DFT results

Measurements on unstrained NaGaO2 (β-NaFeO2 type, Pna21) find a density of 3.91 g/cm³. We ran DFT (r2SCAN) on tetragonal sodium gallium oxide (NaGaO₂) [I4̄2d] ((100) biaxial strain, ε = -3%) and found that its c-axis length is 7.438 Å, its D_calc is 4.198 g/cm3, its average nearest-neighbor distance is 1.950 Å, its d_min(Ga–first shell) is 1.835 Å, its maximum first-shell Ga–neighbour separation r_max is 1.846 Å and its lattice strain perpendicular to the (100) planes is 2.164 %.
We ran DFT (r2SCAN) on monoclinic OPt₃SSe₃Te [Cm] (remark: doubtful: it includes the strain energy of another functional's geometry) and found that its ΔHf is -0.39 eV per atom.